Q: What does r²SCAN+rVV10 + transition-state theory with a kT/h prefactor give for a near-interface V_O for SiO2 on polar 4H-SiC faces, model 3 (5.6 Å into the amorphous SiO2 from interface 1, the Si face, (0001), of 4H-SiC against SiO2, total charge 0, reaction: Si-Si + H2 → Si-H + H-Si) (remark: one path at one site in one model; may include a change elsewhere in the stack; not checked against measurements)?
A: The log10(k_f/s⁻¹) with zero-point energy correction at 125 °C is -12.6, the log10(k_f/s⁻¹) with zero-point energy correction at 400 °C is -2.0, the common logarithm of the zero-point-corrected back-reaction rate in s⁻¹ at 125 °C is -27.8 and the common logarithm of the zero-point-corrected back-reaction rate in s⁻¹ at 400 °C is -10.9.

Q: What does HSE06 + transition-state theory with a kT/h prefactor give for an N dangling bond (backed by three Ga) near the interface of SiO2 on the polar faces of GaN (0.9 Å into the GaN from interface 2, the N face, (000-1), of GaN against SiO2, total charge 0, reaction: N-H + H′2 → N-H′ + HH′) (remark: one path at one site in one model; an end point may not be fully relaxed; not checked against measurements)?
A: The log10(k_f/s⁻¹) with zero-point energy correction at 125 °C is -18.6, the log10(k_f/s⁻¹) with zero-point energy correction at 400 °C is -5.5, the common logarithm of the zero-point-corrected back-reaction rate in s⁻¹ at 125 °C is -18.6 and the common logarithm of the zero-point-corrected back-reaction rate in s⁻¹ at 400 °C is -5.5.

Q: What does HISS + transition-state theory with a kT/h prefactor give for a Si dangling bond backed by two Si and one Ge near the SiO2/Si0.5Ge0.5(001) interface, with the Si0.5Ge0.5 strained to Si (0.8 Å into the Si0.5Ge0.5 from interface 2, total charge 0, reaction: Si-H + NH3 → Si-NH2 + H2) (remark: one path at one site in one model; may include a change elsewhere in the stack; not checked against measurements)?
A: The log10(k_f/s⁻¹) with zero-point energy correction at 125 °C is 2.5, the log10(k_f/s⁻¹) with zero-point energy correction at 400 °C is 7.0, the common logarithm of the zero-point-corrected back-reaction rate in s⁻¹ at 125 °C is 0.4 and the common logarithm of the zero-point-corrected back-reaction rate in s⁻¹ at 400 °C is 5.8.

Q: What does HSE06 + transition-state theory with a kT/h prefactor give for a regular O atom near the interface of Al2O3 on cation-terminated In0.5Ga0.5As(001) (0.8 Å into the amorphous Al2O3 from interface 2, the lower cation-terminated (001) face of In0.5Ga0.5As against Al2O3, total charge +1, reaction: H in a bond of the channel → H on the interface's O) (remark: one path at one site in one model; the bonds that change differ from those named; not checked against measurements)?
A: The log10(k_f/s⁻¹) with zero-point energy correction at 125 °C is 1.9 and the log10(k_f/s⁻¹) with zero-point energy correction at 400 °C is 6.6.